Calculated properties

Formula; Space group; System; Method; Remark; Result
Au2YSi2; I4/mmm; -; r2SCAN + SOC; not checked against measurements; "ħ²ω_p² (Drude, E ∥ a) 24.2 eV²; squared Drude plasma frequency (ħω_p)² along c 23.2 eV²"
scission of surface-bound CCHCH2CCCHCHC into surface-bound CCHCH2CC and CHCHC on Ru(0001); -; -; rev-vdW-DF2; this method missed its lab check; Ea from the adsorbed reactant 1.14 eV
bare tungsten(110); -; full inhibitor layer of CF3C2H4SH (bound by CF3C2H4SH → C3H4SF3* + ½ H2), inhibitor coverage 6.1 nm⁻² (molecules), 1.48 nm² cell; r2SCAN+rVV10; "this method missed its lab check on layers' densities and losses; its electronic state is in doubt"; "mean per-molecule reaction energy (ΔE) -2.47 eV; reaction energy of putting back the most weakly held molecule -2.25 eV"
vacant Al site on the (100) surface of cubic L12 Zr3Al with mixed Al/Zr termination; -; lowest-energy surface reconstruction found within the (1×1) cell; RPBE; "not checked against measurements; uses lower magnetic states in which it wasn't relaxed"; effective formation energy at 300 °C relative to the stoichiometric bulk crystal 0.97 eV
PdSr2; Pnma; after r2SCAN structural relaxation, unit cell with b < a < c; LAK + Boltzmann transport with a constant mean free path; the same calculation in r2SCAN missed its lab check; "ordinary Hall coefficient for B ∥ a and ωcτ ≪ 1 at 295 K (RH < 0 for electrons) -2.43 ×10⁻¹⁰ m³/C; ordinary RH (B ∥ b, B → 0, 295 K) -4.94 ×10⁻¹⁰ m³/C; RH (ordinary, B → 0, B ∥ c, T = 295 K, negative if electron-like) -18.1 ×10⁻¹⁰ m³/C; ordinary RH at 295 K (low-field limit, directional average, negative if electron-like) -8.49 ×10⁻¹⁰ m³/C"
zinc-blende AlAs; F-43m; interstitial Cl; r²SCAN; -; closest chlorine–aluminum distance, charge state +1 2.17 Å
gas-phase reaction TeH(NEtMe) → TeH(NHMe) + C2H4; -; -; PBE0-D3(BJ); not checked against measurements; "ΔH_298K for the reaction 94.5 kJ mol⁻¹; entropy change of the reaction at 298 K and 1 bar 162 J/(mol K)"
pseudomorphic gold on niobium (110); -; -; RPBE; the same calculation in r2SCAN+rVV10 missed its lab check on wetting; "incremental formation energy per atom of layer 1 vs. unstrained bulk metal (negative values indicate wetting) -0.80 eV; energy cost per atom of growing monolayer 2 from strain-free bulk metal -0.11 eV; energy cost per atom of growing monolayer 3 from strain-free bulk metal 0.06 eV; energy per unit area to cover the bare substrate with one monolayer taken from the bulk metal -1.64 J m⁻²; per-atom atomization energy of the first adsorbed monolayer, to free atoms and the bare substrate 3.26 eV; energy per atom to bury the first monolayer beneath the top substrate layer 1.00 eV"
melt-quenched SiO2 thin film on MnP-type RhSi(010); -; layer coverage 38 nm⁻², mean over 2 configurations, surface supercell area 142 Å²; LAK + Boltzmann transport; "the same calculation in r2SCAN missed its lab check on pure metals; a learned potential made the layer"; "1 - p (0 for a specular surface) 0.905; excess resistivity × film thickness per surface, thick-film limit, mean over current directions 183.60 μΩ cm nm; resistivity size-effect coefficient per surface, Δρ × t, thick-film limit, transport along [100] 318.53 μΩ cm nm; resistivity size-effect coefficient per surface, Δρ × t, thick-film limit, transport along [001] 49.12 μΩ cm nm"
gaseous Ta(iPr)Cl4⁻; -; doublet, anion of: tetrachloro(isopropyl)tantalum; ωB97X-D3(BJ); -; maximum Cl-Ta-Cl angle 178 degrees
amorphous InGaZnO4; -; "O atom (bonded to 3 In and 1 Zn; to 3 In without the defect; 3.97 Å from the defect) at interstitial H (charge +1; as a hydroxyl; nearest metals Ga at 2.4 Å, Zn at 2.4 Å, Zn at 2.5 Å, Zn at 2.8 Å and Ga at 2.9 Å)"; LAK on r2SCAN geometries; "such values missed their lab check; a learned potential made the glass"; ¹⁷O quadrupolar coupling constant C_Q 2.88 MHz
the aqueous cleavage of the Si-N bond of Si(OH)3-NHCH3 (a cluster model of SiCN) by water; -; 3 further explicit waters, in pure water, associative path; ωB97M-V/SMD//B3LYP-D4; this method missed its lab check; ΔE_elec of the product complex vs. separated reactants -99.4 kJ mol⁻¹